1. Ni3Al in Pm-3m, randomly placed Ni atoms on Al sites, 12.0 per 100 lattice sites, or 48% of the Al sites, begun with parallel moments: GGA-PBEsol shortest Al–Al distance 3.45 Å, shortest Al–Ni distance 2.45 Å, shortest Ni–Ni distance 2.43 Å
2. Ta48Al12N40 (amorphous), from a melt-quench simulation: GGA-PBEsol (remark: a learned potential made the glass) shortest Al–Al distance 2.54 Å, minimum Al–N interatomic distance 1.81 Å, minimum Al–Ta interatomic distance 2.53 Å, shortest N–N distance 2.44 Å, minimum N–Ta interatomic distance 1.93 Å, shortest Ta–Ta distance 2.62 Å
3. ScAl in Pm-3m, cubic, randomly distributed substitutional Sc on Al sites, 12% of Al sites or 6.1 defects per 100 total sites, initial magnetic moments parallel: GGA-PBEsol (remark: relaxed without spin) shortest Al–Al distance 3.06 Å, shortest Al–Sc distance 2.79 Å, shortest Sc–Sc distance 2.88 Å
4. CoAl in Pm-3m, antisite disorder, long-range order parameter 0.91, where 1 is ordered and 0 random, begun with parallel moments: GGA-PBEsol (remark: from only two cells; a cell was relaxed with other moments than it ended with) shortest Al–Al distance 2.50 Å, shortest Al–Co distance 2.30 Å, shortest Co–Co distance 2.37 Å
5. Ta60Al15N25 (amorphous), from a melt-quench simulation: GGA-PBEsol (remark: a learned potential made the glass) shortest Al–Al distance 2.47 Å, minimum Al–N interatomic distance 1.82 Å, minimum Al–Ta interatomic distance 2.54 Å, shortest N–N distance 2.49 Å, minimum N–Ta interatomic distance 1.97 Å, shortest Ta–Ta distance 2.55 Å